Computed values

| Crystal | Symmetry | System | Functional | Result |
|---|---|---|---|---|
| orthorhombic Ni3Ga2As(011) slab | Pnma | ISPIN = 1 | r2SCAN | E_vac − EF 4.82 eV |
| triclinic CoTa2S6 | P-1 | - | r2SCAN+rVV10 | average volume per atom 20.6 Å³ per atom |